Simulation summary

Q: What does r2SCAN give for ordered AlP0.8As0.2 in No. 160?
A: The electron effective mass m* is 0.32 m_e.

Q: What does LDA give for CdInAsS in R3m?
A: The volume per atom is 25.5 A^3/atom.

Q: What does HSE06 give for LaIr3B2 in No. 191 (remark: doubtful: it relaxed to a cell whose proportions differ from the given one's by over 8%)?
A: The E_form is -0.80 eV/atom.

Task: estimate the PET-MAD-S 1.6+D3(BJ) (machine-learned potential) result for ordered CsK0.5Rb0.5Se0.75S0.25 in No. 42.
Answer: polycrystalline shear wave velocity 1.212 km s⁻¹ and elastic Debye temperature θD 115.4 K

Task: estimate the BEEF-vdW result for GePb10C in P3m1.
Answer: volume per atom 39.3 A^3/atom

Q: What does PBEsol give for KRhSe2 in No. 166?
A: The K0 is 58 GPa.

Q: What does PBEsol give for Ag2CuSbTe4 in I-42m?
A: The DOS within ~0.2 eV of EF is 0.447 states/eV per atom, the G_Hill is 10.95 GPa, the Hill-averaged Young's modulus is 30.65 GPa, the single-crystal elastic constant C11 is 61.63 GPa, the single-crystal elastic constant C12 is 44.67 GPa and the single-crystal elastic constant C13 is 45.92 GPa.

Task: estimate the PBEsol result for Ti6NiAs2 in No. 189.
Answer: bulk resistivity at room temperature 55.5 uOhm cm

Q: What does r2SCANh give for Cd3AlGa2Sb3Te3 in Cm (remark: doubtful: it includes the strain energy of another functional's geometry)?
A: The mixing enthalpy with respect to R3m CdAlSbTe and R3m CdGaSbTe is 0.166 meV per atom.

Task: estimate the vdW-DF2 result for In2BiPO8 in Immm.
Answer: E_form -1.40 eV/atom

Task: estimate the MACE-MPA-0 (machine-learned potential) result for Na2Li2SnO4 in No. 12.
Answer: E_form -1.86 eV/atom

Task: estimate the PBEsol result for InAsO4 in I41/a (remark: without LO-TO splitting).
Answer: top zone-centre optical mode 777 cm⁻¹

Task: estimate the r2SCAN result for K2ThSnSeS3 in No. 6 (remark: without LO-TO splitting).
Answer: top zone-centre optical mode 277 cm⁻¹

Task: estimate the PET-OMAD-S (machine-learned potential) result for Ti2Ni in I4/mmm (+2.4% biaxial strain in the (001) plane, other dimensions held).
Answer: min. optical phonon freq. at Γ (imag. as negative) 162.3 cm⁻¹

Task: estimate the PET-OMat-S+D3(BJ) (machine-learned potential) result for ScAlN2 in P-4m2 (+1% biaxial strain in the (001) plane).
Answer: strain energy Es 1.450 meV per atom and mean in-plane stress (negative in compression) 1.859 GPa

Task: estimate the PBEsol result for Be2CdPbSe4 in No. 82.
Answer: calculated band gap 0.71 eV

Task: estimate the r2SCAN result for ordered Hg0.5Zn0.5Te in No. 122.
Answer: min. optical phonon freq. at Γ (imag. as negative) 26.81 cm⁻¹, average lattice thermal conductivity at room temperature 1.422 W/m-K, lattice thermal conductivity perpendicular to the c axis at room temperature 1.410 W/m-K and directionally averaged lattice thermal conductivity at room temperature without isotope scattering 1.430 W/m-K

Task: estimate the optPBE-vdW result for B2NAs in No. 115 (-1.6% uniaxial strain parallel to [001]).
Answer: volume per atom 9.7 A^3/atom

Q: What does r2SCAN give for CrAl4 in No. 229?
A: The volume per atom is 18.2 A^3/atom.

Q: What does r2SCAN give for Cs2KAlH6 in No. 225?
A: The polycrystalline Poisson's ratio ν (Hill average) is 0.208, the speed of sound (longitudinal, polycrystalline) is 3.770 km s⁻¹, the polycrystalline shear wave velocity is 2.290 km s⁻¹ and the elastic Debye temperature θD is 291.3 K.

Q: What does PBEsol give for LaZrAg2Sb2 in No. 164?
A: The ρλ perpendicular to the c-axis is 31.48 10⁻¹⁶ Ω m², the c-axis resistivity scaling figure of merit (ρ0λ) is 14.69 10⁻¹⁶ Ω m², the polycrystalline Poisson's ratio ν (Hill average) is 0.333, the speed of sound (longitudinal, polycrystalline) is 3.938 km s⁻¹, the polycrystalline shear wave velocity is 1.972 km s⁻¹ and the elastic Debye temperature θD is 231.9 K.

Q: What does MACE-MPA-0 (machine-learned potential) give for Y6Pd2LiAg3 in No. 107?
A: The K0 is 60 GPa.

Q: What does PET-MAD-S 1.6 (machine-learned potential) give for ordered Ga0.75Al0.25Sb0.25As0.75 in No. 38?
A: The E_form is -0.41 eV/atom.

Task: estimate the SOGGA11 result for LaLuS2 in No. 123.
Answer: min. optical phonon freq. at Γ (imag. as negative) 128.8 cm⁻¹

Q: What does HSE06 give for Ba2P in No. 225?
A: The K0 is 31 GPa.

Q: What does rVV10 give for AlSnTe3 in No. 162 ((0001)-plane biaxial strain: -1%)?
A: The strain energy Es is 2.026 meV per atom and the mean in-plane stress (negative in compression) is -0.994 GPa.

Q: What does PET-MAD-S 1.6 (machine-learned potential) give for YFCl2 in No. 15?
A: The E_form is -3.26 eV/atom.

Q: What does EAM (force field) give for FeNi5 in P2/m?
A: The volume per atom is 11.0 A^3/atom.

Task: estimate the PBEsol result for NbPt2Cu in No. 123.
Answer: E_form -0.30 eV/atom

Q: What does HSE06 give for Ta2Ni2Sn in Cmmm (on the lattice of Zr2Ni2Sn)?
A: The calculated band gap is 0.00 eV.

Task: estimate the HISS+SOC result for MgMo2Si2 in No. 127.
Answer: volume per atom 14.1 A^3/atom

Task: estimate the PBEsol result for ordered Mg0.75Cd0.25O in No. 187.
Answer: static εr 11.4